* the aqueous cleavage of the Zr-O bond of Zr(OH)3-OZr(OH)3 (a cluster model of ZrO2) by H3PO4, 3 further explicit waters, etchant at 1 mol/L, a path on which the metal first binds the new group: ωB97M-V/C-PCM//B3LYP-D4 (remark: this method missed its lab check; the metal has fewer neighbors than in many solids, so may react far more easily than its film; the metal may hold too few waters; ωB97M-V's barriers on metals are below measured ones; forms with a further bridge, which can be much lower, were left out) activation free energy at 25 °C (largest rise from the reactants or any earlier minimum, on or off the pathway) 58.5 kJ mol⁻¹, common logarithm of the transition-state theory (TST) rate per bond per second in 1 molar etchant at 25 °C 2.5
* the aqueous cleavage of the In-P bond of In(OH)2(H2O)-PH2 (a cluster model of InP) by OH⁻, 4 further explicit waters, etchant at 1 mol/L, an alternative to the lowest path found, hydrolysis: ωB97M-V/C-PCM//B3LYP-D4 (remark: this method missed its lab check; the metal has fewer neighbors than in many solids, so may react far more easily than its film; the metal may hold too few waters; ωB97M-V's barriers on metals are below measured ones) free energy of activation ΔG_act (25 °C, max. rise from reactants or any prior minimum) 130.4 kJ mol⁻¹
* the aqueous oxidation of the Ge-Ge bond of GeH2-Ge on an edge of a ten-atom cage cut from germanium and capped with H, as on a (100) face (a cluster model of germanium) by H2O2, 3 further explicit waters, etchant at 1 mol/L, one-step oxidation: ωB97M-V/C-PCM//B3LYP-D4 (remark: this method missed its lab check; B3LYP-D4 and ωB97M-V disagree, so the saddle may be misplaced; probably too high, as this functional overestimates saddles with a long O-O bond; ωB97M-V's barriers for Ge and SiGe are far above those from measured etch rates) free energy of activation ΔG_act (25 °C, max. rise from reactants or any prior minimum) 179.8 kJ mol⁻¹, common logarithm of the transition-state theory (TST) rate per bond per second in 1 molar etchant at 25 °C -18.7
* wet-etch step in which HCl in water breaks the Sc-N bond of the ScN cluster model ScCl2(H2O)-NHSc(OH)2(H2O), 3 additional explicit water molecules, 1 M preassociated etchant, incoming ligand binds to the metal first: ωB97M-V/SMD//B3LYP-D4 (remark: this method missed its lab check; the metal has fewer neighbors than in many solids, so may react far more easily than its film; the metal may hold too few waters; ωB97M-V's barriers on metals are below measured ones; forms with a further bridge, which can be much lower, were left out) free energy of activation ΔG_act (25 °C, max. rise from reactants or any prior minimum) 71.4 kJ mol⁻¹, per-bond log10 TST rate (rate in s⁻¹) for 1 M preassociated etchant at T = 25 °C 0.3
* cleavage of the Si–N bond in the silicon nitride model cluster Si(NH2)F2-NHSiH3 by aqueous OH⁻ in the presence of N(CH3)4⁺, microsolvated by 3 additional H2O, c(preassociated etchant) = 1 mol/L, competing associative path, not the lowest path found: LC-ωPBE-D3(BJ)/SMD//B3LYP-D4 (remark: this method missed its lab check; ωB97M-V's Si-N barriers are far below those from measured etch rates) free energy of activation ΔG_act (25 °C, max. rise from reactants or any prior minimum) 54.4 kJ mol⁻¹
* Si–Si bond cleavage in the silicon cluster model SiH3-SiH3 by HF2⁻ in aqueous solution, without additional explicit water molecules, etchant 1 mol L⁻¹, associative route: LC-ωPBE-D3(BJ)/SMD//B3LYP-D4 (remark: this method missed its lab check; B3LYP-D4 and ωB97M-V disagree, so the saddle may be misplaced; with so few waters the barrier may be far off) free energy of activation ΔG_act (25 °C, max. rise from reactants or any prior minimum) 88.3 kJ mol⁻¹, common logarithm of the transition-state theory (TST) rate per bond per second in 1 molar etchant at 25 °C -2.7
* Si–Si scission by aqueous NH4⁺/HF2⁻ in SiH2F-SiH3 (Si cluster model), microsolvated by 3 additional H2O, c(preassociated etchant) = 1 mol/L, competing associative path, not the lowest path found: r2SCAN-D4/SMD//B3LYP-D4 (remark: this method missed its lab check) free energy of activation ΔG_act (25 °C, max. rise from reactants or any prior minimum) 68.6 kJ mol⁻¹
* the aqueous cleavage of the Si-O bond of SiF3-OSi(OH)3 (a cluster model of SiO2) by H3PO4, no further explicit waters, etchant at 1 mol/L, associative path: PBE0-D3(BJ)/SMD//B3LYP-D4 (remark: this method missed its lab check) free energy of activation ΔG_act (25 °C, max. rise from reactants or any prior minimum) 57.9 kJ mol⁻¹, common logarithm of the transition-state theory (TST) rate per bond per second in 1 molar etchant at 25 °C 2.7
* wet-etch step in which aqueous OH⁻ breaks the Si-O bond of the SiO2 cluster model SiF3-OSi(OH)3, 1 extra explicit water, etchant concentration 1 mol dm⁻³, secondary associative pathway (the lowest path found is another): DLPNO-CCSD(T)/CBS//B3LYP-D4 plus ωB97M-V/SMD solvation (remark: this method missed its lab check; with so few waters the barrier may be far off) free energy of activation ΔG_act (25 °C, max. rise from reactants or any prior minimum) 89.4 kJ mol⁻¹
* wet-etch step in which HF in water breaks the Al-P bond of the AlP cluster model AlCl2(H2O)-PH2, explicit solvation by 3 further H2O, 1 mol dm⁻³ etchant, mechanism in which the metal first coordinates the new ligand: ωB97M-V/C-PCM//B3LYP-D4 (remark: this method missed its lab check; the metal has fewer neighbors than in many solids, so may react far more easily than its film; the metal may hold too few waters; ωB97M-V's barriers on metals are below measured ones) free energy of activation ΔG_act (25 °C, max. rise from reactants or any prior minimum) 59.8 kJ mol⁻¹, common logarithm of the transition-state theory (TST) rate per bond per second in 1 molar etchant at 25 °C 2.3
* wet-etch step in which HF in water breaks the Ga-As bond of the GaAs cluster model Ga(OH)2(H2O)-AsH2, explicit solvation by 2 further H2O, 1 mol dm⁻³ etchant, mechanism in which the metal first coordinates the new ligand: PBE0-D3(BJ)/SMD//B3LYP-D4 (remark: this method missed its lab check; the metal has fewer neighbors than in many solids, so may react far more easily than its film; the metal may hold too few waters; ωB97M-V's barriers on metals are below measured ones) free energy of activation ΔG_act (25 °C, max. rise from reactants or any prior minimum) 67.8 kJ mol⁻¹, common logarithm of the transition-state theory (TST) rate per bond per second in 1 molar etchant at 25 °C 0.9
* wet-etch step in which HF in water breaks the Si-C bond of the SiC or SiCO model cluster Si(OH)3-CH2Si(OH)3, 3 additional explicit H₂O, etchant at 1 mol L⁻¹, associative reaction path: ωB97M-V/C-PCM//B3LYP-D4 (remark: this method missed its lab check) free energy of activation ΔG_act (25 °C, max. rise from reactants or any prior minimum) 149.6 kJ mol⁻¹, common logarithm of the transition-state theory (TST) rate per bond per second in 1 molar etchant at 25 °C -13.4
* the aqueous oxidation of the Si-Si bond of SiH2(SiH3)-SiH3 (a cluster model of silicon) by HO2⁻, 2 further explicit waters, etchant at 1 mol/L, multistep oxidation: PBE0-D3(BJ)/SMD//B3LYP-D4 (remark: this method missed its lab check) free energy of activation ΔG_act (25 °C, max. rise from reactants or any prior minimum) 51.3 kJ mol⁻¹, common logarithm of the transition-state theory (TST) rate per bond per second in 1 molar etchant at 25 °C 3.8
* aqueous cleavage of the Ti-N bond of Ti(OOH)(OH)2-NHTi(OH)3 (a cluster model of titanium nitride in peroxide) by HF with H3O⁺, 3 additional explicit water molecules, 1 M preassociated etchant, incoming ligand binds to the metal first: ωB97M-V/SMD//B3LYP-D4 (remark: this method missed its lab check; the metal has fewer neighbors than in many solids, so may react far more easily than its film; the metal may hold too few waters; ωB97M-V's barriers on metals are below measured ones; forms with a further bridge, which can be much lower, were left out) free energy of activation ΔG_act (25 °C, max. rise from reactants or any prior minimum) 31.9 kJ mol⁻¹, per-bond log10 TST rate (rate in s⁻¹) for 1 M preassociated etchant at T = 25 °C 7.2
* Si–O bond-breaking reaction of the SiO2 model cluster Si(OSiH3)2F-OSiH3 with HO2⁻ (O–O bond retained) in water, 3 additional explicit H₂O, etchant at 1 mol L⁻¹, associative reaction path: ωB97M-V/C-PCM//B3LYP-D4 (remark: this method missed its lab check; another of the molecules may react from a side branch more easily) free energy of activation ΔG_act (25 °C, max. rise from reactants or any prior minimum) 65.2 kJ mol⁻¹, common logarithm of the transition-state theory (TST) rate per bond per second in 1 molar etchant at 25 °C 1.4
* the aqueous cleavage of the Ti-N bond of Ti(OH)3-NH2 (a cluster model of the oxidised surface of a nitride of Ti) by HO2⁻ (keeping its O-O bond), 3 further explicit waters, etchant at 1 mol/L, a path on which the metal first binds the new group: ωB97M-V/SMD//B3LYP-D4 (remark: this method missed its lab check; the metal has fewer neighbors than in many solids, so may react far more easily than its film; the metal may hold too few waters; ωB97M-V's barriers on metals are below measured ones) free energy of activation ΔG_act (25 °C, max. rise from reactants or any prior minimum) 23.8 kJ mol⁻¹, common logarithm of the transition-state theory (TST) rate per bond per second in 1 molar etchant at 25 °C 8.6